Computed values

cesium copper bromide (CsCu$_2$Br$_3$) (Cmcm), +1% uniaxial strain along [010], other dimensions held
functional: GGA-PBEsol
mean electron effective mass: 0.31 electron masses

ordered Ba$_{0.5}$Sr$_{0.5}$ZrO$_3$ (P4/mmm)
functional: GGA-PBE
mean electron effective mass: 0.51 electron masses

8H-SiC (P6$_3$mc), -0.75% biaxial strain in the (0001) plane
functional: PBE+D3(BJ)
mean electron effective mass: 0.37 electron masses
observed: unstrained SiC (α, P63mc): electron mass = 0.6 m_e (averaged effective mass)

ordered Ge$_{0.2}$Si$_{0.8}$C (I$\bar{4}$), -2% uniaxial strain along [110]
functional: GGA-PBEsol
mean electron effective mass: 0.30 electron masses

SrMgSeTe (R3m)
functional: GGA-PBE
mean electron effective mass: 0.17 electron masses

ordered Si$_{0.5}$Ge$_{0.5}$ (C2/m), -0.75% biaxial strain in the (100) plane
functional: GGA-PBEsol
mean electron effective mass: 0.27 electron masses

lanthanum silver oxide (LaAgO$_2$) (R$\bar{3}$m), on the lattice of LuAgO2
functional: GGA-PBEsol
mean electron effective mass: 0.48 electron masses

Al5P2As3 (Imm2)
functional: GGA-PBEsol
remark: doubtful
mean electron effective mass: 0.31 electron masses

ordered SnZr$_{0.5}$Ti$_{0.5}$O$_3$ (Pmm2), +1.5% uniaxial strain along [010]
functional: r²SCAN
remark: doubtful
mean electron effective mass: 1.48 electron masses

LiCaHGeO$_4$ (P2$_1$)
functional: PBE+D3(BJ)
mean electron effective mass: 0.47 electron masses

lead mercury sulfide (Pb$_3$HgS$_4$) (P3m1)
functional: GGA-PBEsol
mean electron effective mass: 0.19 electron masses

InGaCdO4 (R3m), +6.75% shear strain between [1-100] and [11-20]
functional: GGA-PBE
remark: doubtful: differences from other cells or methods may come from unequal k-meshes, smearings or other settings
mean electron effective mass: 0.14 electron masses

ordered W$_{0.25}$Mo$_{0.75}$S$_{0.5}$Se$_{1.5}$ (Cm), -4.5% biaxial strain in the (100) plane
functional: r2SCAN+D3(BJ)
remark: doubtful
mean electron effective mass: 0.44 electron masses

lithium tantalum vanadium oxide (Li$_2$TaVO$_6$) (R$\bar{3}$)
functional: PBE+U
mean electron effective mass: 0.65 electron masses

B2NP (Amm2), at 2 GPa
functional: r2SCAN+D4
mean electron effective mass: 0.42 electron masses

ordered Ga$_{0.8}$In$_{0.2}$N (R$\bar{3}$m)
functional: GGA-PBEsol
mean electron effective mass: 0.23 electron masses

ordered Sr$_{0.5}$Ba$_{0.5}$HfO$_3$ (P4/mmm)
functional: GGA-PBEsol
mean electron effective mass: 0.46 electron masses

yttrium scandium aluminum nitride (YSc$_4$AlN$_6$) (Cm)
functional: rSCAN
mean electron effective mass: 0.25 electron masses

Zn$_2$HgSeTe$_2$ (I$\bar{4}$m2)
functional: revPBE+D3(BJ)
remark: doubtful: the gap is so narrow that the bands may be inverted
mean electron effective mass: 0.03 electron masses

SnGe$_6$SeTe$_6$ (Cm), +4.5% uniaxial strain along [100]
functional: GGA-PBEsol
remark: doubtful: the gap is so narrow that the bands may be inverted
mean electron effective mass: 0.23 electron masses

sodium yttrium iron oxide (NaY$_2$FeO$_6$) (R$\bar{3}$)
functional: PBEsol+U
remark: doubtful
mean electron effective mass: 2.98 electron masses

barium tin niobium oxide (Ba$_3$SnNb$_2$O$_9$) (P$\bar{3}$m1)
functional: GGA-PBEsol
remark: doubtful
mean electron effective mass: 1.04 electron masses

RbMg$_2$AsSe (I$\bar{4}$m2)
functional: BLYP
mean electron effective mass: 0.14 electron masses

BaSrTi2O6 (R3m), +1% biaxial strain in the (0001) plane
functional: GGA-PBEsol
mean electron effective mass: 0.87 electron masses

LiCdAsO$_4$ (I$\bar{4}$)
functional: mBJ
mean electron effective mass: 0.63 electron masses

GeC (P6$_3$/mmc)
functional: optB86b-vdW
mean electron effective mass: 0.49 electron masses

Al$_6$P$_2$As$_3$Sb (Cm)
functional: GGA-PBEsol
mean electron effective mass: 0.32 electron masses

molybdenum chromium oxide (MoCrO$_6$) (Amm2), -0.75% biaxial strain in the (001) plane
functional: LAK
mean electron effective mass: 1.02 electron masses

lithium tin oxide (Li$_8$SnO$_6$) (R$\bar{3}$), +2% biaxial strain in the (10-10) plane
functional: GGA-PBEsol
mean electron effective mass: 0.58 electron masses

ordered In$_4$Ge$_{0.5}$Si$_{0.5}$O$_8$ (P$\bar{1}$), at 4 GPa
functional: GGA-PBE
mean electron effective mass: 0.21 electron masses

Sr$_2$SbPO$_6$ (Fm$\bar{3}$m)
functional: GGA-PBE
mean electron effective mass: 0.39 electron masses

AlBN$_2$ (R3m)
functional: TPSS
mean electron effective mass: 0.42 electron masses